Crystal & Space group & System & Functional & DOS near EF (about ±0.4 eV) [states/eV per atom] \\
\hline
trigonal Zr2HfC2N & P3m1 & - & HSE06 & 0.134 \\
orthorhombic Sc4CSe3 & Cmmm & - & r²SCAN+D3(BJ)-ATM & 0.344 \\
rhombohedral GaInSb2 & R3m & cadmium-for-indium substitution (site 2 of 2), 1 out of 8 & r2SCAN & 0.146 \\
PdZrWSe6 & - & Cl substituting for Se (site 4 of 6) in a sheet, 1 in 18 & r2SCAN & 0.231 \\